Calculated properties

sinoite (disilicon dinitride oxide), vanadium-for-Si substitution, charge 0, spin 1/2, about C1 symmetry, nucleus: N with 2 Si at 1.71 to 1.72 Å and 1 V at 1.84 Å, 1.84 Å from the atom with the most spin by r²SCAN on HSE06 geometries -> net spin on the atom (in its Voronoi cell) -0.002 electrons
indium gallium zinc oxide [R3m], P-for-Zn substitution, modeled as ordered, q = +3 defects at 1E20/cm³, no phonon scattering by electrons or holes by PBEsol (partly with r²SCAN force constants) + T-matrix and Boltzmann transport (remark: the same calculation in r2SCAN missed its lab check on dopants that give free carriers; the defect's scattering is probably a little low; the real, disordered material conducts heat much less well) -> mean phonon-defect scattering rate from the force-constant change alone (0.5 THz) 0.083 ns⁻¹, mean phonon-defect scattering rate from the force-constant change alone (1 THz) 1.7 ns⁻¹
conversion of adsorbed Hf(NH3)F2 to adsorbed Hf(NH2)(HF)F on the Hf/N-terminated HfN(100) surface by RPBE//rev-vdW-DF2 (remark: the path's real top is probably higher; probably too high; only an estimate, as no saddle converged) -> activation barrier from the adsorbed reactant 2.54 eV
4H-silicon carbide, Si-Mg pair (Si_C–Mg_Si), 4H polytype, charge -1, spin 1/2, on the quasi-cubic site of C and the quasi-cubic site of Si, about C3v symmetry, nucleus: C with 3 Si at 1.81 to 1.84 Å and 1 Mg at 2.03 Å, 3.17 Å from the atom with the most spin, mean of 3 alike by HSE06 -> isotropic ¹³C hyperfine coupling a 24.7 MHz, axial ¹³C hyperfine coupling b (A∥ = a + 2b) 6.16 MHz, net spin on the atom (in its Voronoi cell) 0.063 electrons, net s spin on the atom (in its PAW sphere) 0.004 electrons, net p spin on the atom (in its PAW sphere) 0.033 electrons
unmodified ZrO2(-111) in the monoclinic phase, ordered monolayer of the thiol C11H24OS (R-SH → RS* + H*, R = 11-hydroxyundecyl, H* on a surface anion) by r²SCAN+rVV10 on rev-vdW-DF2 geometries (remark: not checked against measurements; a small difference, which magnifies errors; at one density or more, protons moved, so the layer isn't quite the equation's product) -> reaction energy per added molecule (on going from 2.25 to 4.51 per nm², negative if favourable) -1.9 eV
t-BaTiO3(001) (space group P4mm) between VN(001) electrodes in short circuit, 16 cation planes thick, ending in TiO2 below and BaO above, rock-salt VN strained to fit the film, abrupt single-domain model, at the bottom electrode by PBEsol on r²SCAN+rVV10 geometries (remark: the same calculation in r2SCAN+rVV10 missed its lab check; carriers spilled into the film in r2SCAN+rVV10, so barriers and fields reflect a pinned band edge, not the interface; includes any change in the interface's bonding) -> change in the electron barrier on polarization switching (pointing away from the electrode minus toward it) -0.06 eV
bare Ag(111) surface, ordered monolayer of the phosphonic acid C11H25O3P (R-PO(OH)2 → RPO3H* + ½ H2, R = undecyl), surface density 3.47 molecules per nm², 1 in each cell by BEEF-vdW on rev-vdW-DF2 geometries (remark: this kind of calculation missed its lab check; such changes were mostly too negative) -> change in work function on coating -0.33 eV
anatase TiO2 with 1 Lu for Ti and 1 Ta for Ti in 16 formula units, lowest arrangement found, stress-free, space group Pm, the ideal anatase cell's axes a ≤ b, single domain at 0 K and fixed strain by PBEsol (remark: the same calculation in r2SCAN+rVV10 missed its lab check; the cell is polar, so this may be a frozen ferroelectric's response) -> permittivity between fields of ±1 MV/cm (along b) 78.1, polarization induced by 1 MV/cm (along b) 6.83 μC/cm², energy density stored at 1 MV/cm (along b) 3.09 J/cm³
monoclinic HfO2 [P21/c], Ba on Hf's site next to W on Hf's site, charge +1, spin 1/2, about C1 symmetry, nucleus: O with 1 O at 2.03 Å and 4 Hf at 2.15 to 2.79 Å, with the most spin by PBEsol on HSE06 geometries (remark: a lower, rearranged state exists) -> isotropic ¹⁷O hyperfine coupling a -58.0 MHz, axial ¹⁷O hyperfine coupling b (A∥ = a + 2b) -78.1 MHz, quadrupole coupling eQVzz/h of ¹⁷O -6.17 MHz, net spin on the atom (in its Voronoi cell) 0.487 electrons
platinum [Fm-3m], P interstitial migration, rate-limiting transition state for 3D diffusion, P adjacent to 7 Pt by r2SCAN (remark: run without spin, though r2SCAN would give the crystal moments; rough, from a coarse k-mesh) -> relaxation volume 22.7 Å³
palladium silicide [P-62m], Fe diffusing by the vacancy mechanism, Pd-substitutional, in a pair with V_Pd, rich limits at Δμi = 0 or zero vacancy formation energy, whichever is reached first, without other compounds by optB86b-vdW on r²SCAN geometries (remark: the same calculation in r2SCAN missed its lab check; a lower path may be missing; diffusion in real samples may be far faster) -> activation energy of diffusion with equilibrium vacancies (Pd-rich) 2.57 eV, activation energy of diffusion with equilibrium vacancies (Si-rich) 1.56 eV
aqueous cleavage of the Si-O bond of SiF-O at a corner of the cube Si8O12, whose other corners bear H (a cluster model of SiO2) by water (helped by H3PO4), plus 3 explicit H2O, etchant conc. 1 M, proceeding associatively by B3LYP-D4/C-PCM (remark: this method missed its lab check) -> Gibbs energy rise at 25 °C (between the two points that set ωB97M-V's barrier) 64.7 kJ/mol
surface reaction Cu(hfac)(cod)* -> Cu(cyclo[CH2CH2CHCHCH2CHCHCH])(hfac)* + H* over the Al-terminated (001) surface of θ-phase CuAl2 precovered with 3.8 CH3 per nm², 1.83 nm² cell, cod: 1,5-cyclooctadiene, hfac: hexafluoroacetylacetonate by harmonic transition-state theory on optB88-vdW//rev-vdW-DF2 (remark: the same calculation in rev-vdW-DF2 missed its lab check on clean surfaces' barriers; the surface itself rearranges; a bond is so stretched that an adsorbate may be little more than its pieces; an adsorbed state may be short-lived; it may split as it lands; the search may have missed a lower arrangement of the layer; may be too fast, as any rise to the separated fragments isn't counted) -> log10 of the forward rate constant in s⁻¹ (200 °C) -3.7, log10 of the forward rate constant in s⁻¹ (300 °C) -0.7, log10 of the forward rate constant in s⁻¹ (400 °C) 1.4
Si [Fd-3m], interstitial He at the perfect 60° dislocation, Burgers vector 1/2⟨110⟩, line along ⟨110⟩, glide plane (111), core structure: glide set, with a 5/7 ring and its core atoms paired along the line, one defect per 15.4 Å of line by HSE06 on r²SCAN geometries (remark: the same calculation in r2SCAN missed its lab check) -> binding energy to the dislocation (positive if they attract, charge 0) 0.76 eV
a 2-atom Pd cluster on bare TiC(100), lowest form found, unreacted with the surface by RPBE (remark: the same calculation in r2SCAN+rVV10 missed its lab check; this method wrongly makes the bulk metal magnetic) -> energy per atom relative to the bulk metal 0.39 eV
CuAu-I ordered InGaAs2 [P-4m2], S migration by the interstitial mechanism, an ordered alloy, path: the lowest for long-range travel within one plane, charge 0 by HSE06 (remark: not checked against measurements) -> migration barrier 0.89 eV
Al–P bond cleavage in AlCl2(H2O)-PH2 (a cluster model of AlP) by H3PO4 in aqueous solution, extra explicit waters: 3, etchant: 1 M, path: new group binds to the metal first by ωB97M-V/SMD//B3LYP-D4 (remark: this method missed its lab check; includes the metal's uptake of water; the metal may hold too few waters) -> Gibbs energy of the reactant complex relative to the separated reactants (25 °C) 1.4 kJ/mol, Gibbs energy of the first transition state relative to the separated reactants (H transfer, 25 °C) 6.4 kJ/mol, Gibbs energy of the first intermediate relative to the separated reactants (with the bond whole and no new group other than water on the metal, 25 °C) -76.9 kJ/mol, Gibbs energy of the second intermediate relative to the separated reactants (with the bond whole and a new group other than water on the metal, 25 °C) -52.3 kJ/mol, Gibbs energy of the third transition state relative to the separated reactants (H transfer, 25 °C) -47.7 kJ/mol, Gibbs energy of the third intermediate relative to the separated reactants (with the bond whole and a new group other than water on the metal, 25 °C) -99.7 kJ/mol
bilayer of GaSe-type Ga2SeTe (Te-Ga-Ga-Se from the bottom) on GaSe-type Ga2SeTe (Se-Ga-Ga-Te from the bottom) with its upper layer shifted 1/6 of the cell's long diagonal from AbbA AbbA stacking, sites lettered from the bottom, anions in capitals, AbbA BccB is at 1/3 by r²SCAN+rVV10 (remark: not checked against measurements) -> energy relative to AbbA BccB stacking 45.43 meV per unit cell, interlayer spacing between the facing atomic planes 4.001 Å, electrostatic potential step (vacuum above minus below) -4.3 mV
zincblende indium phosphide, Cd-C pair (Cd_In–C_P), charge -1, spin 1/2, about C3v symmetry, nucleus: In with 1 C at 2.23 Å and 3 P at 2.59 to 2.61 Å, 2.23 Å from the atom with the most spin, mean of 3 alike by r²SCAN on HSE06 geometries (remark: the isotropic part lacks core polarization; in a test radical the isotropic part was over 25% off the all-electron value) -> isotropic ¹¹⁵In hyperfine coupling a -152 MHz, axial ¹¹⁵In hyperfine coupling b (A∥ = a + 2b) -3.84 MHz
amorphous In-Ga-Zn-O (In:Ga:Zn = 2:1:1), hydroxyl's O at interstitial H (charge -1; with two electrons trapped on metals) by LAK ΔSCF on r²SCAN geometries (remark: a learned potential made the glass; without the cell's charged background, about 0.2 eV higher per unit of positive charge; most sites may ionize in a larger cell; some sites aren't minima in HSE06; most sites include a lasting rearrangement of the glass; most sites are probably less stable than at charge +1) -> core-level O 1s binding-energy shift (relative to its element's mean in the defect-free film, mean over 33 sites) 1.22 eV, core-level O 1s binding-energy shift (relative to its element's mean in the defect-free film, lowest of 33 sites) 0.14 eV, core-level O 1s binding-energy shift (relative to its element's mean in the defect-free film, highest of 33 sites) 2.59 eV, core-level O 1s binding-energy shift (relative to its element's mean in the defect-free film, mean over the 6 sites where it's bonded to 2 In and 1 Zn) 1.29 eV
N2H4* dissociation to NH2NH* and H* on the Rh(111) surface with 1.9 preadsorbed EtCp ligands per nm², in-plane cell area 1.57 nm² by optB88-vdW//rev-vdW-DF2 (remark: the same calculation in rev-vdW-DF2 missed its lab check on clean surfaces' barriers; the clean surface's cell may differ in width) -> energy of the transition state less that on the clean surface, both relative to the gas 0.39 eV
the gas-phase ligand exchange Rh(CH2CHCH2)(CO)2 + SiCl(CH3)3 → RhCl(CO)2 + Si(CH2CHCH2)(CH3)3 by ωB97M-V//ωB97X-D3(BJ) (remark: not checked against measurements) -> transition-state enthalpy at 298 K (relative to the separated reactants, singlet path, step 1 of 2) 108.1 kJ/mol
the reaction Ir(C2H4)2(acac)* → Ir(CH3C(O)CC(CH3)O)(C2H4)2* + H* on Ir(211) precovered with 2.2 B per nm², 1.82 nm² cell, acac: acetylacetonate by RPBE//rev-vdW-DF2 (remark: it may split as it lands) -> activation barrier from the adsorbed reactant 0.81 eV
amorphous In-Zn oxide (In:Zn = 1:2), O atom (bonded to 2 In and 2 Zn; 3.39 Å from the defect) at an O vacancy (charge 0; the missing O was bonded to 2 In and 1 Zn; nearest metals In at 1.6 Å, Zn at 1.6 Å, In at 2.1 Å, Zn at 2.9 Å and Zn at 3.2 Å) by HSE06 on r²SCAN geometries (remark: such values missed their lab check; a learned potential made the glass) -> quadrupole coupling C_Q of ¹⁷O -1.07 MHz
Al3Ir [P63/mmc], free-standing 0.95 nm diameter [2-1-10] nanowire, 20 atoms per repeat, as Al15Ir5 by PBEsol on rescaled r²SCAN geometries (remark: this method missed its lab check on elements' work functions) -> work function 4.40 eV
H-saturated diamond(100)-(2×1) dimer rows, one H per dimer atom, etch step (*C)2(*CH)CH + O(g) → (*C)2(*CH)C• + OH(g) (O• taking H), surface area of 1.01 nm² per cell by r²SCAN+rVV10 (remark: this method missed its lab check on barriers; a spin crossing wasn't calculated; no saddle was found; semilocal DFT tends to lower or remove radicals' barriers) -> activation barrier (from the start of the path) 0.00 eV
the aqueous equilibrium [Rh(NH3)(H2O)5]³⁺ ⇌ [Rh(NH3)(OH)(H2O)4]²⁺ + H⁺ by r²SCAN-D4/SMD//B3LYP-D4 with 12 explicit outer waters (remark: the same calculation in ωB97M-V/SMD missed its lab check; the method's mean absolute error on like measurements is 2.6 log units) -> pKa at 25 °C -0.7
bilayer of WSiGeN4 (N-Ge-N-W-N-Si-N from the bottom) on MoSi2N4 sliding from AbBcBbA BaAcAaB to AbBcBbA CbBaBbC stacking, site letters run upward, cations lowercase and anions uppercase, layers constrained to equal in-plane lattice constants by r²SCAN+rVV10 (remark: not checked against measurements) -> interlayer binding energy (in AbBcBbA BaAcAaB stacking) 29.56 meV/Å², sliding barrier (out of AbBcBbA BaAcAaB stacking) 40.38 meV per unit cell, sliding barrier per area (out of AbBcBbA BaAcAaB stacking) 5.480 meV/Å², sliding barrier (out of AbBcBbA CbBaBbC stacking) 1.28 meV per unit cell, peak interlayer shear stress (out of AbBcBbA BaAcAaB stacking) 1161 MPa
amorphous In-Ga oxide (In:Ga = 3:1), In atom (bonded to 5 O; to 6 O without the defect; 2.16 Å from the defect) at an O vacancy (charge 0; the missing O was bonded to 4 In; nearest metals In at 1.5 Å, In at 2.2 Å, In at 2.2 Å, In at 2.5 Å and In at 3.7 Å) by LAK on r²SCAN geometries (remark: such values missed their lab check, which had only other elements; a learned potential made the glass; the sign means little, as η is near 1) -> quadrupole coupling C_Q of ¹¹⁵In -72 MHz
RP-phase Sr5Ti4O13 with 1 Pb_Sr per 2 f.u., stress-free, space group P1, the ideal Ruddlesden-Popper cell's axes a ≤ b by LDA (remark: the same calculation in PBEsol on the r2SCAN+rVV10 structure missed its lab check) -> optical permittivity along a 6.17, optical permittivity along b 6.13, optical permittivity along c 5.98
clean Mo(110) surface, surface Mo atom (bonded to H and 10 Mo, and to Si of the adsorbate; level with the adsorbate-free surface's top heavy atom; one of 2 alike) beside intact adsorbed SiH2(NHtBu)2, at a coverage of 0.65/nm² by RPBE ΔSCF on r²SCAN+rVV10 geometries (remark: its lab check passed, but had no case like this; at best metastable, as a reacted form is lower) -> core-level Mo 3d5/2 binding energy (from the Fermi level, calibrated to one measured line) 227.56 eV, core-level Mo 3d5/2 binding-energy shift (relative to the substrate's own line) -0.34 eV
polar orthorhombic (Pca21) Hf0.5Zr0.5O2 with Y on 6.25% of the cation sites and H on 3.12% of the anion sites, stress-free, one quasi-random Hf15Zr15Y2O62H2 cell, single domain, axis 1 the long one and 3 along the polarization as counted from fluorite by LDA (remark: not checked against measurements) -> piezoelectric constant d33 -3.1 pm/V, piezoelectric constant d31 -0.5 pm/V, piezoelectric constant d32 -2.5 pm/V, piezoelectric constant d15 -1.2 pm/V, piezoelectric constant d24 8.0 pm/V, piezoelectric constant d33,f of a clamped film (along c) -4.12 pm/V